{"compound": "tetragonal MnTe", "space_group": "I4̄m2", "system": "substitutional antimony impurity at the tellurium site, 1 in 16", "method": "HSE", "remark": "doubtful", "total spin moment ms of the cell [μB]": 1}
{"compound": "tetragonal YB₄(1 0 1) surface", "space_group": "P4/mbm", "system": "3.5 Å film", "method": "HSE12s", "WF [eV]": 4.1, "experiment": "YB4 (phase not stated): work function 3.45 eV (1890 K, effective work function, approximate, thermionic emission)"}
{"compound": "hexagonal Ni₂Ge", "space_group": "P6₃/mmc", "system": "substitutional platinum impurity at the nickel site (14-fold site), 1 in 24", "method": "r²SCAN", "substitution energy E_sub [eV]": 0.0}
{"compound": "trigonal Hf₃ZrN₂", "space_group": "P3̄m1", "system": "neutral nitrogen interstitial, 36-atom cell, from the pure elements", "method": "r²SCAN", "remark": "doubtful", "formation enthalpy [eV]": -3.6}
{"compound": "Cd3SSeTe", "space_group": "P63mc", "system": "(10-10) surface, 11.3 Å film", "method": "HSE", "average nearest-neighbor distance ⟨dNN⟩ [Å]": 2.603, "slab thickness d between the centres of the outermost atoms [Å]": 9.825, "minimum distance between any two atoms [Å]": 2.419}
{"compound": "tetragonal Co₃Si", "space_group": "I4/mmm", "system": "substitutional gallium impurity at the silicon site, 1 in 8", "method": "GGA-PBEsol", "a [Å]": 3.544, "length of lattice vector c [Å]": 6.596, "average distance from the impurity site to the 12 nearest atoms [Å]": 2.478, "change in cell volume per atom [%]": 0.844}
{"compound": "chalcopyrite AgGaSe₂", "space_group": "I4̄2d", "system": "substitutional copper impurity at the silver site, 1 in 10", "method": "GW (G0W0@r2SCAN)", "calculated widest DOS gap near the Fermi level EF [eV]": 0.983, "calculated HOMO-LUMO gap [eV]": 0.983, "experiment": "undoped AgGaSe2 (I-42d): band gap 1.83 eV (direct)"}
{"compound": "cubic SrMoF₆(1 1 0) surface", "space_group": "Fm3̄m", "system": "9.2 Å film", "method": "r²SCAN", "surface energy [J/m^2]": 0.4}